DFT results

When TiMn₆Ge₆ [P6/mmm, #191] is calculated with DFT-r2SCAN, the shear modulus is 99 GPa and the Young's modulus is 240 GPa.
When the (01-11) surface of Mg12Zn3GaSe16 [R3m] is calculated with DFT-r2SCAN, the surface energy is 0.64 J/m².
When a Ga₂AlP₃(01-13) slab [P3m1, #156] is calculated with DFT-r2SCAN (remark: may be polar), the surface energy is 1.08 J/m².
When RbCu₃Ni₄(P₂O₆F)(P₂O₇)₃ [P1, #1] is calculated with r2SCAN+U, the shear modulus is 43 GPa and the Young's modulus is 111 GPa.